ωB97M-V//r2SCAN+rVV10 run on trisilylamine adsorbed on dried amorphous SiO2, with strained, exposed Si and 1.4 free OH per nm², coverage 0.69 per nm², reacted: split into Si2NH6 (on Si) and SiH3 (on O), 1 Si-N bond opened (remark: the same calculation in r2SCAN+rVV10 missed its lab check; one small patch, and a learned potential made the glass; the surface is metastable, as it has a lower form; other products may be lower) finished: ΔE_ads, reactive, from the gas phase (exothermic < 0) = -2.60 eV
r2SCAN+rVV10 run on thiophene adsorbed on Co(0001), with a full layer of H in fcc hollows, coverage 1.19 per nm², reacted: C4H6S (with H2 from the surface, on Co) (remark: not checked against measurements; other products may be lower) finished: ΔE_ads, reactive, from the gas phase (exothermic < 0) = -0.87 eV
ωB97M-V//r2SCAN+rVV10 run on HfCp(NMe2)3 adsorbed on hydroxylated wurtzite ZnO(10-10), with 3.0 terminal OH, 3.0 bridging OH and 3.0 H2O per nm², coverage 0.75 per nm², reacted: HfC11H24N3 (with H from the surface, on O) (remark: not checked against measurements; other products may be lower) finished: ΔE_ads, reactive, from the gas phase (exothermic < 0) = -1.57 eV
r2SCAN+rVV10 in VASP run on ClF3 on unpassivated NiAl(110), coverage 1.08 per nm², reacted: split into Cl (on Al and Ni) and 3 × F (on Al), 3 Cl-F bonds opened (remark: this method missed its lab check) finished: ΔE_ads, reactive, from the gas phase (exothermic < 0) = -11.46 eV
vdW-DF2 run on SiHCl3 adsorbed on bare NiSi(010), in the setting Pnma, whose b is the shortest axis, coverage 0.89 per nm², reacted: split into SiHCl2 (on Ni and Si) and Cl (on Si), 1 Si-Cl bond opened (remark: not checked against measurements; the thin slab distorts; the surface is metastable, as it has a lower form; other products may be lower) finished: ΔE_ads, reactive, from the gas phase (exothermic < 0) = -1.17 eV
ωB97M-V//r2SCAN+rVV10 run on H2O/monoclinic HfO2(-111) adsorption system, bare surface, coverage 0.76 per nm², reacted: split into OH (on Hf) and H (on O), 1 O-H bond opened (remark: other products may be lower) finished: ΔE_ads, reactive, from the gas phase (exothermic < 0) = -1.68 eV
rev-vdW-DF2 run on SiH(NMe2)3 adsorbed on bare Ni(111), coverage 1.20 per nm², reacted: split into SiC6H18N3 (on Ni) and H (on Ni), 1 Si-H bond opened (remark: the same calculation in r2SCAN+rVV10 missed its lab check; other products may be lower) finished: ΔE_ads, reactive, from the gas phase (exothermic < 0) = -2.40 eV
RPBE-D3//r2SCAN+rVV10 run on Si2Cl6 precursor or reactant on an unpassivated α-Al2O3(0001) surface, coverage 0.73 per nm², reacted: split into Si2Cl5 (on Al and O) and Cl (on Al), 2 Si-Cl bonds opened and 1 Si-Cl bond formed (remark: not checked against measurements; other products may be lower) finished: ΔE_ads, reactive, from the gas phase (exothermic < 0) = -2.81 eV
HSE06-D3//r2SCAN+rVV10 run on C2H5SH adsorbed on the clean GaN(10-10) surface, coverage 1.01 per nm², reacted: split into C2H5S (on Ga) and H (on N), 1 S-H bond opened (remark: not checked against measurements; other products may be lower) finished: ΔE_ads, reactive, from the gas phase (exothermic < 0) = -2.99 eV
ωB97M-V//r2SCAN+rVV10 run on NF3 on a Si(100)-(2×1) slab whose dimers each hold one OH and one H, with all OH on the same side of the row, coverage 0.85 per nm², reacted: split into N (on Si) and 3 × F (on Si), 3 F-N bonds opened (remark: not checked against measurements; other products may be lower) finished: ΔE_ads, reactive, from the gas phase (exothermic < 0) = -10.92 eV
r2SCAN+rVV10 run on Ta(NMe2)5 adsorbed on TiN(111), with a full layer of O in the places of the next N, and H on one O in three, coverage 0.62 per nm², reacted: TaC10H31N5 (with H from the surface, unbound) (remark: not checked against measurements; an idealized termination; other products may be lower) finished: ΔE_ads, reactive, from the gas phase (exothermic < 0) = -1.30 eV
HSE06-D3//r2SCAN+rVV10 run on adsorption structure of H2O2 on bare, non-hydroxylated β-Ga2O3(010), coverage 0.73 per nm², reacted: split into O2 (on Ga) and 2 × H (on O), 2 O-H bonds opened (remark: the surface is metastable, as it has a lower form; other products may be lower) finished: ΔE_ads, reactive, from the gas phase (exothermic < 0) = -3.21 eV
rev-vdW-DF2 run on adsorbed SF6 on bare Rh(111), coverage 1.01 per nm², reacted: split into SF3 (on Rh) and 3 × F (on Rh), 3 S-F bonds opened (remark: the same calculation in r2SCAN+rVV10 missed its lab check; other products may be lower) finished: ΔE_ads, reactive, from the gas phase (exothermic < 0) = -1.86 eV
ωB97M-V//r2SCAN+rVV10 run on HCOOH/hydroxylated m-ZrO2(-111), bridging OH density 4.5 nm⁻², coverage 0.75 per nm², reacted: split into CHO2 (on Zr) and H (on O), 1 O-H bond opened (remark: not checked against measurements; other products may be lower) finished: ΔE_ads, reactive, from the gas phase (exothermic < 0) = -2.37 eV
RPBE-D3//r2SCAN+rVV10 run on AlEt3 adsorbed on bare Si0.5Ge0.5(100), with buckled dimers (p(2×2)), coverage 0.82 per nm², reacted: split into AlC4H10 (on Ge) and C2H5 (on Si), 1 Al-C bond opened (remark: the same calculation in r2SCAN+rVV10 missed its lab check; one random arrangement of the alloy; counts from the monomer, though the vapour can be largely dimers; other products may be lower) finished: ΔE_ads, reactive, from the gas phase (exothermic < 0) = -2.22 eV
rev-vdW-DF2 run on HfF4 adsorbed on bare θ-TaN(0001), ending in Ta, coverage 1.12 per nm², reacted: split into HfF3 (on Ta) and F (on Ta), 1 Hf-F bond opened (remark: the same calculation in r2SCAN+rVV10 missed its lab check; the surface is metastable, as it has a lower form; other products may be lower) finished: ΔE_ads, reactive, from the gas phase (exothermic < 0) = -2.27 eV
r2SCAN+rVV10 run on AlMe2(OiPr) adsorbed on bare bixbyite In2O3(111), coverage 0.56 per nm², reacted: split into AlC4H10O (on In and O) and CH3 (on O), 1 Al-C bond opened (remark: not checked against measurements; electrons probably enter the slab's conduction band, so it's sensitive to the cell and method; counts from the monomer, though the vapour can be largely dimers; other products may be lower) finished: ΔE_ads, reactive, from the gas phase (exothermic < 0) = -3.37 eV
r2SCAN+rVV10 run on SiMe3(OEt) adsorbed on bare α-MoO3(010), coverage 0.77 per nm², reacted: split into SiC4H11O (on O) and CH3O (with O from the surface, unbound), 1 Si-C bond opened (remark: not checked against measurements; other products may be lower) finished: ΔE_ads, reactive, from the gas phase (exothermic < 0) = -0.96 eV
ωB97M-V//r2SCAN+rVV10 run on MeCHO adsorbed on β-Si3N4(0001) with 6.0 NH2 and 6.0 NH per nm², coverage 0.67 per nm², reacted: C2H6NO (with NH2 from the surface, on Si) (remark: not checked against measurements; other products may be lower) finished: ΔE_ads, reactive, from the gas phase (exothermic < 0) = -1.19 eV
r2SCAN+rVV10 run on adsorbed SiH4 on bare Mo(110), coverage 0.89 per nm², reacted: split into SiH (on Mo) and 3 × H (on Mo), 3 Si-H bonds opened (remark: this method missed its lab check; other products may be lower) finished: ΔE_ads, reactive, from the gas phase (exothermic < 0) = -3.22 eV
r2SCAN+rVV10 run on InMe2Cl adsorbed on bare Cu(111), coverage 1.14 per nm², reacted: split into InCH3 (on Cu), CH3 (on Cu) and Cl (on Cu), 1 In-C and 1 In-Cl bonds opened (remark: this method missed its lab check; counts from the monomer, though the vapour can be largely dimers) finished: ΔE_ads, reactive, from the gas phase (exothermic < 0) = -2.23 eV
r2SCAN+rVV10 run on AlEt3 adsorbed on Ir(111), with a quarter layer of O in fcc hollows (2×2), coverage 0.98 per nm², reacted: split into AlC4H10 (on Ir and O) and C2H5 (on O), 1 Al-C bond opened (remark: not checked against measurements; counts from the monomer, though the vapour can be largely dimers; other products may be lower) finished: ΔE_ads, reactive, from the gas phase (exothermic < 0) = -4.24 eV
ωB97M-V//r2SCAN+rVV10 run on SiF4 adsorbed on the clean anatase TiO2(101) surface, coverage 0.86 per nm², reacted: split into SiF3 (on O and Ti) and F (on Ti), 1 Si-F bond opened (remark: not checked against measurements; other products may be lower) finished: ΔE_ads, reactive, from the gas phase (exothermic < 0) = -1.28 eV
rev-vdW-DF2 run on SiH(NMe2)3 adsorbed on bare RuAl(110), coverage 1.00 per nm², reacted: split into SiC6H18N3 (on Ru) and H (on Ru), 1 Si-H bond opened (remark: the same calculation in r2SCAN+rVV10 missed its lab check; other products may be lower) finished: ΔE_ads, reactive, from the gas phase (exothermic < 0) = -2.86 eV
HSE06-D3//r2SCAN+rVV10 run on HBr adsorbed on NH2/NH3-terminated AlN(0001), 3 NH2 and 1 NH3 per 4 top Al atoms, coverage 1.00 per nm², reacted: split into Br (unbound) and H (on N), 1 Br-H bond opened (remark: not checked against measurements; the slab has an unscreened polarization field; other products may be lower) finished: ΔE_ads, reactive, from the gas phase (exothermic < 0) = -1.46 eV
vdW-DF2 run on PhSH adsorbed on bare Ru(0001), coverage 0.99 per nm², reacted: split into C6H5S (on Ru) and H (on Ru), 1 S-H bond opened (remark: the same calculation in r2SCAN+rVV10 missed its lab check; other products may be lower) finished: ΔE_ads, reactive, from the gas phase (exothermic < 0) = -2.18 eV